Simulation summary

InGaZnO$_{4}$ with an amorphous structure, Zn atom (bonded to 4 O; 2.63 Å from the defect) at interstitial H (charge -1; as a hydroxyl; nearest metals In at 2.6 Å, Zn at 2.6 Å, Ga at 2.7 Å, In at 2.7 Å and In at 2.7 Å)
functional: HSE06 on r²SCAN geometries
remark: such values missed their lab check; a learned potential made the glass; metals trap two of the electrons, and in HSE06 such forms are almost never as stable as charge +1
quadrupole coupling C_Q of ⁶⁷Zn: -10.6 MHz